First-principles data

At the G0W0 with spin-orbit coupling level, Mg₂CdS₃ in Fdd2 shows a theoretical band gap E_g of 4.27 eV.

According to DFT-r2SCAN, Nd₂Y in R3̄m (remark: 4f levels left out) has a theoretical band gap E_g of 0.00 eV.

According to G0W0 with spin-orbit coupling, Ca₅(AsO₄)₃F (calcium arsenate fluoride) in P6₃/m has a theoretical band gap E_g of 7.47 eV.

At the DFT-HSE06 level, Li₂GeSe₃ in Cmc2₁ shows a theoretical band gap E_g of 2.58 eV.

At the DFT-r2SCAN level, epsilon-tetramanganese nitride shows a theoretical band gap E_g of 0.00 eV.

At the DFT-HSE06 level, Ho₂O₂S (holmium oxysulfide) in P3̄m1 (remark: 4f levels left out) shows a theoretical band gap E_g of 4.12 eV.

At the DD-RSH-CAM with spin-orbit coupling level, Mg₂CdO₃ in P3̄m1 shows a theoretical band gap E_g of 5.04 eV.

At the PBE0 level, Ba₂LaCu₂NbO₈ in I4/mcm shows a theoretical band gap E_g of 3.19 eV.

At the vdW-DF3-opt2 level, Ba₂Tl in I4/mmm shows a theoretical band gap E_g of 0.00 eV.

According to optB86b-vdW, KSbO₃ (potassium metaantimonate) in R3̄ has a theoretical band gap E_g of 2.78 eV.

At the G0W0 with spin-orbit coupling level, AgAl₃Sb₂Te₂ in P4̄m2 shows a theoretical band gap E_g of 1.64 eV.

At the GW (G0W0 from r²SCAN) level, NaAlSe₂ in I4/mcm (start: r²SCAN) shows a theoretical band gap E_g of 4.00 eV.

At the r²SCAN+rVV10 level, La₄ThBi₅ in I4/m shows a theoretical band gap E_g of 0.00 eV.

At the DFT-HSE06 level, RbAgO₂ in Cmcm shows a theoretical band gap E_g of 2.75 eV.

At the DFT-r2SCAN level, InGa2N3 in Cmc21 shows a theoretical band gap E_g of 1.39 eV.

At the DFT-HSE06 level, CdZnTe2 in I-42d shows a theoretical band gap E_g of 1.85 eV.

At the G0W0 with spin-orbit coupling level, KTlGeS3 in C2/m shows a theoretical band gap E_g of 3.07 eV.

According to HSE06+D3, ScGeTe₄ in P1̄ has a theoretical band gap E_g of 0.34 eV.

According to r²SCANh, AlTaO₄ (aluminum tantalate) in Pbcn has a theoretical band gap E_g of 4.80 eV.

At the DD-RSH-CAM with spin-orbit coupling level, Ba3Si2As4 in C2/c shows a theoretical band gap E_g of 1.45 eV.

According to DFT-r2SCAN, Mo₃Mn₃C in Fd3̄m has a theoretical band gap E_g of 0.00 eV.

At the HSEsol level, CuCdAlTe3 in Cm shows a theoretical band gap E_g of 1.50 eV.

According to DFT-HSE06, Sb₂TeBr in R3̄m (remark: without spin-orbit coupling) has a theoretical band gap E_g of 0.28 eV.

According to DD-r²SCANH with spin-orbit coupling, BaY₂Te₄ in Pnma has a theoretical band gap E_g of 1.58 eV.